Computed values

LDA gives a film with its surfaces parallel to the (100) planes of HfAu4Ga (about 7 Å thick ({110} on the underlying tetragonal axes)) a work function Φ of 4.98 eV.
r2SCAN gives Hf3Ru2Pd [P4/mmm] an a-axis lattice constant of 3.208 Å, a lattice parameter c of 10.08 Å, a calculated density of 13.51 g cm⁻³, a mean nearest-neighbour (NN) spacing of 2.805 Å and a minimum atomic pair distance r_min of 2.786 Å.
LDA predicts that a (010)-oriented surface of CsLiPbSe2 [C2/m] (9.0 Å film) has an EA of 1.63 eV.
vdW-DF-C09 gives Cs2KVCl6 [Fm-3m] (remark: doubtful: the average over energy may be far from the value at the Fermi level itself, and can even change the other way) a mean density of states in a window of roughly ±0.4 eV centred on E_F of 0.413 states/eV per atom.
r2SCAN gives a (001)-oriented surface of CrAl12 [Im-3] (7.5 Å film) a mean density of states in a window of roughly ±0.2 eV centred on E_F of 0.360 states/eV per atom and a highest spin magnetic moment among all atomic sites of 2.551 μB.
r2SCAN predicts that ordered Mg0.4Zn0.6S [Imm2] has an enthalpy of formation of -1.25 eV per atom.
r2SCAN predicts that In substituting for Zr in SrZrO3 [Pnma] (1 in 8) has an a-axis lattice constant of 5.845 Å, a cell parameter along the b axis of 8.221 Å, a lattice parameter c of 5.796 Å, an average of the 6 shortest interatomic distances from the doping site of 2.146 Å and a ΔV_atom/V_atom of 0.275 %.
r²SCAN+D3(BJ) gives a neutral Y_K center (site 1 of 2) in K2YSbS4 [P2/m] (32-atom cell) (remark: doubtful: the moment doesn't fit the electron count, so bands are partly filled on this k-mesh) a total spin magnetic moment of the cell of 0.648 μB and a highest spin magnetic moment among all atomic sites of 0.235 μB.
PBEsol gives the (110) surface of FePd2Cu [P4/mmm] (7.7 Å film) a mean density of states in a window of roughly ±0.2 eV centred on E_F of 0.773 states/eV per atom and a highest spin magnetic moment among all atomic sites of 3.181 μB.
r²SCAN+D3(BJ) predicts that Zr2TaSe6 [C2/m] has an enthalpy of formation of -1.32 eV per atom.
r2SCAN gives the (110) surface of RhAsS [P213] (8.1 Å film) (remark: doubtful: the gap is so narrow that the bands may be crossed or inverted) a computed smallest direct gap of 0.212 eV.
HSE06 gives a (100)-oriented surface of LaAgO [P4/nmm] (8.0 Å film) an EA of 2.34 eV.
r2SCAN gives a Bi_Sn center in thallium tin trichloride [R3c] (1 in 6) (remark: doubtful) a total spin magnetic moment of the cell of 1 μB.
r2SCAN predicts that a (010)-oriented surface of Zr2CoSi2 [C2/m] (7.7 Å film) has a mean density of states in a window of roughly ±0.2 eV centred on E_F of 0.844 states/eV per atom.
r2SCAN gives the (100) surface of SnHg3Se4 [I-42m] (6.3 Å film) an IP of 5.79 eV.
PBEsol predicts that a neutral Mn_i center in SrB2MnO6 [R-3] (40-atom cell, from the pure elements) has a formation energy of 2.74 eV.
SevenNet-0 (machine-learned potential) predicts that a neutral V_La center in LaY3Te4 [Cmmm] (32-atom cell, from the pure elements) has a formation energy of 0.83 eV.
GAM predicts that BaNi2P2O8 [R-3] (remark: doubtful: it includes the strain energy of another functional's geometry) has an enthalpy of formation of -1.82 eV per atom.
r²SCAN+D3(BJ)-ATM predicts that Li6Ac2As3P [Cm] has a direction-averaged hole mass m_h (harmonic mean) of 0.390 m_0 and an enthalpy of mixing ΔH_mix from the P-3m1 end members Li3AcP2 and Li3AcAs2 of 1.858 meV atom⁻¹.
r2SCAN gives an Al_Pb center (site 2 of 3) in Pb3TiO5 [P2_1] (1 in 12) an a-axis lattice constant of 5.490 Å, a cell parameter along the b axis of 10.74 Å, a lattice parameter c of 5.562 Å, an average of the 4 shortest interatomic distances from the doping site of 2.067 Å and a ΔV_atom/V_atom of 0.624 %.
LDA gives PbCd3Se2Te2 [Cm] a computed largest gap near E_F of 0.720 eV and a computed highest occupied to lowest unoccupied eigenvalue gap of 0.720 eV.
r2SCAN predicts that a Pd_Rh center in IrRhNi2 [I-4m2] (1 in 9) has a mean density of states in a window of roughly ±0.4 eV centred on E_F of 1.311 states/eV per atom.
TM predicts that a (100)-oriented surface of Cr4Fe [C2/m] (11.5 Å film) has a mean density of states in a window of roughly ±0.2 eV centred on E_F of 0.988 states/eV per atom, a spin polarization near the Fermi level of 27.66 % and a highest spin magnetic moment among all atomic sites of 1.768 μB.
PBEsol+DMFT predicts that a Ta_In center in B2 PdIn (1 in 16) has a largest local d moment surviving at long times in the paramagnet of 0.014 μB and a largest instantaneous d-shell moment m_inst of 0.697 μB.
r²SCAN+SOC gives a neutral Vac_Mo center in V3Mo3Sn2 [R32] (32-atom cell, from the pure elements) (remark: doubtful: it includes the strain energy of another functional's geometry) a formation energy of 2.59 eV.
PBEsol gives Sc6GeS5 [C2/m] a Debye temperature Θ_D from the average sound velocity of 502.6 K.
PBEsol gives a (100)-oriented surface of Ru2O5 [C2/m] (7.7 Å film) a work function Φ of 5.51 eV.
PET-OMat-S (machine-learned potential) predicts that In4Al2N3AsP2 [R3] has an isotropic shear modulus μ (Hill approximation) of 26.23 GPa, a Young's modulus (Voigt–Reuss–Hill average) of 70.88 GPa, an elastic stiffness c11 of 100.5 GPa, an elastic stiffness c12 of 64.37 GPa, an elastic stiffness c13 of 57.04 GPa and an elastic stiffness c33 of 170.0 GPa.
optB88-vdW gives a (11-20)-oriented surface of Pd2Te3 [R-3m] (6.0 Å film) a mean density of states in a window of roughly ±0.2 eV centred on E_F of 0.605 states/eV per atom.
PBEsol predicts that a (010)-oriented surface of ordered Hg0.75Zn0.25S [Cm] (6.1 Å film) has a surface energy of 0.32 J m⁻².
HSE06 predicts that a (10-10)-oriented surface of IrNi [R-3m] (4.6 Å film) has a computed band gap E_g of 0.00 eV.
HSE06 gives Ag substituting for Lu in M-type LuTaO4 [C2/c] (25% Ag) an a-axis lattice constant of 6.825 Å, a cell parameter along the b axis of 11.00 Å, a lattice parameter c of 5.011 Å, an average of the 8 shortest interatomic distances from the doping site of 2.433 Å and a ΔV_atom/V_atom of 0.817 %.